First-principles data

- clean (111) surface of copper in comparison with amorphous HfO2 bearing 6.7 OH per square nanometer, initial uptake of methoxo(methyl)bis(methylcyclopentadienyl)hafnium after the inhibitor (dimethylamino)trimethylsilane (100 Pa; a full layer wherever it stays), precursor at 10 Pa: transition-state theory on optB88-vdW//r²SCAN+rVV10 (no better than guessing on published processes) (remark: r2SCAN+rVV10 missed its lab check on sticking probabilities; first steps on ideal surfaces, not a film's selectivity; one patch of a glass that a learned potential made; the limits are for a further step that takes 1 s or no time; this approach missed its lab check on selectivity; uptake on Cu(111) may be too high; uptake on HfO2 is rough) lower limit of log_10[R_uptake(Cu(111))/R_uptake(HfO2)] at 150 °C 12.6, lower limit of log_10[R_uptake(Cu(111))/R_uptake(HfO2)] at 250 °C 10.3, upper bound of log_10(r_Cu(111)/r_HfO2), r = uptake rate, at 150 °C 20.8, upper bound of log_10(r_Cu(111)/r_HfO2), r = uptake rate, at 250 °C 16.9